1. dissociation of adsorbed CO₂ into adsorbed CO and O on the Ni/Si-terminated NiSi(111) surface: rev-vdW-DF2 (remark: this method missed its lab check) transition-state energy relative to the adsorbed reactant 0.54 eV, saddle-point energy with respect to the gaseous reactant -0.35 eV
2. Ru(0001)-(2×2) with 0.25 ML of O in hcp sites, O atom (bonded to 3 Ru of the surface) of reacted O3 (split into O (on Ru) and O2 (on Ru)), at a coverage of 0.99/nm²: r²SCAN on r²SCAN+rVV10 geometries (remark: other products may be lower) Bader effective charge of oxygen in the ground state -0.79 e, Bader charge of O with the core hole (hole charge included) -0.62 e, Bader electrons gained by the adsorbate upon core-hole creation (overestimates the charge transfer) 0.83
3. breaking of the Si-C bond in a cluster model of SiC or SiCO, Si(OH)₃-C(SiH₃)₃, through acid hydrolysis with H₃O⁺ in water, 3 added explicit waters, c(etchant) = 1 mol/L, along the associative path: r²SCAN-D4/SMD//B3LYP-D4 (remark: this method missed its lab check; probably too high, as the hydronium must stay beside the bond) Gibbs energy of activation at 25 °C taken as the largest increase from the reactants or any preceding minimum 161.5 kJ/mol, lg(k/s⁻¹) per bond from Eyring theory at 25 °C and c(etchant) = 1 mol/L -15.5
4. N(CH₃)₂ adsorbed on the Mo(321) surface: r²SCAN+rVV10//rev-vdW-DF2 (remark: the same calculation in rev-vdW-DF2 missed its lab check) ΔE_form with CH₄, NH₃ and H₂ gases as the energy reference 0.10 eV
5. bare Cu(111), surface Cu atom (bonded to 9 Cu, and to Ge of the adsorbate; level with the adsorbate-free surface's top heavy atom; one of 2 alike) beside intact adsorbed Ge2H6, coverage 1.14 per nm²: RPBE ΔSCF on r²SCAN+rVV10 geometries (remark: its lab check passed, but had no case like this; partly dissociated, with a bond stretched by over 18%; at best metastable, as a reacted form is lower) binding energy Eb of the copper 2p3/2 level with respect to the Fermi energy after calibration to one experimental line 932.63 eV, ΔEB(Cu 2p3/2) relative to the substrate line -0.18 eV
6. Si-O bond breaking by H₃PO₄(aq) in SiO₂ modeled as a SiF₃-OSiH₃ cluster, 3 added explicit waters, c(etchant) = 1 mol/L, along the associative path: DLPNO-CCSD(T)/CBS//B3LYP-D4 plus ωB97M-V/SMD solvation (remark: this method missed its lab check) ΔGRC relative to isolated reactants (T = 25 °C) 34.7 kJ/mol, Gibbs free energy of the first intermediate (adduct) relative to the separated reactants at 25 °C 33.8 kJ/mol, Gibbs energy at 25 °C of the second transition state, where the silicon–oxygen bond forms, referenced to infinitely separated reactants 41.9 kJ/mol, Gibbs energy ΔG of the 2nd intermediate (addition complex) relative to the infinitely separated reactants at 25 °C 30.5 kJ/mol, free energy of adduct intermediate IM3 with respect to the isolated reactants at 25 °C 36.9 kJ/mol, Gibbs energy ΔG of the fourth TS (silicon–oxygen bond cleavage and hydrogen transfer) relative to the separate reactants at 25 °C 67.0 kJ/mol
7. scission of surface-bound CH₂NH into surface-bound CH₂ and NH on the Co/Si termination of CoSi(100): r²SCAN+rVV10//rev-vdW-DF2 (remark: not checked against measurements; the slab's lower magnetic state isn't used) ΔE of reaction with adsorbates at infinite separation 0.35 eV
8. gas-phase abstraction Ru(CH2CHCHCH2)(PhEt) + CH3 → Ru(cyclo[C(CHCH3)CHCHCHCHCH])(CH2CHCHCH2) + CH4, PhEt: ethylbenzene: ωB97M-V//ωB97X-D3(BJ) (remark: this method missed its lab check on transition metals' reaction enthalpies) ΔrH(298 K) -61.3 kJ/mol, reaction Gibbs energy ΔrG at 100 °C and 1 bar -60.3 kJ/mol, reaction Gibbs energy ΔrG at 200 °C and 1 bar -60.1 kJ/mol, reaction Gibbs energy ΔrG at 300 °C and 1 bar -59.9 kJ/mol, reaction Gibbs energy ΔrG at 400 °C and 1 bar -59.7 kJ/mol
9. As₂Se₃ [C2/m], interstitial B atom (Bᵢ), growth conditions chosen to minimise the dopant's formation energy, B chemical potential -0.27 eV referenced to the element: r²SCAN+rVV10 with HSE06 band edges (remark: a lower state may be missing; not checked against measurements) energy of formation for net charge +3 with the electron chemical potential at the VBM -0.22 eV, energy of formation for net charge +2 with the electron chemical potential at the VBM 0.35 eV, energy of formation for net charge +1 with the electron chemical potential at the VBM 0.27 eV, energy of formation for net charge -1 with the electron chemical potential at the VBM 2.58 eV, energy of formation for net charge -2 with the electron chemical potential at the VBM 3.28 eV, energy of formation for net charge -3 with the electron chemical potential at the VBM 3.65 eV
10. two-atom system of uncharged Zr and Te in free space, energetically lowest electronic state obtained: scalar-relativistic r²SCAN energy separation of the two lowest-lying electronic configurations found at an internuclear distance of 1.4 Å 0.06 eV, energy separation of the two lowest-lying electronic configurations found at an internuclear distance of 1.5 Å 0.41 eV, energy separation of the two lowest-lying electronic configurations found at an internuclear distance of 1.6 Å 0.24 eV, energy separation of the two lowest-lying electronic configurations found at an internuclear distance of 1.8 Å 0.52 eV, energy separation of the two lowest-lying electronic configurations found at an internuclear distance of 2 Å 0.50 eV, energy separation of the two lowest-lying electronic configurations found at an internuclear distance of 2.2 Å 0.63 eV
11. bare Ru(0001) versus methylated amorphous SiO₂ (a model of SiOCH), with 2.8 Si-CH₃ and 1.4 OH per nm², initial uptake of (2,4-dimethylpentadienyl)(ethylcyclopentadienyl)ruthenium after the inhibitor aniline (100 Pa; a layer with a one-molecule gap in each cell wherever it stays), partial pressure of the precursor: 10 Pa: transition-state theory on r²SCAN+rVV10 (no better than guessing on published processes) (remark: this method missed its lab check on sticking probabilities; first steps on ideal surfaces, not a film's selectivity; one patch of a glass that a learned potential made; the limits are for a further step that takes 1 s or no time; the slab may have a lower form; this approach missed its lab check on selectivity; uptake on Ru(0001) may be too high; uptake on SiOCH is rough) lower limit of log10 of the uptake-rate ratio Ru(0001)/SiOCH at 150 °C 11.2, upper end of the range of log10(rate on Ru(0001) / rate on SiOCH) for uptake at 150 °C 12.7
12. neutral complex [B(C₂H₃O₂)(OH)₂] in water, trigonal planar, singlet, ligand bound by 1 carboxyl O; ligand, in any protonation state: acetate: B3LYP-D4/C-PCM with no outer waters maximum harmonic frequency ω_max 3805 cm⁻¹